Calculated properties

Calculations on NdScO4 [Cm] with DFT (r2SCAN) yield an average volume per atom of 12 Å³/atom.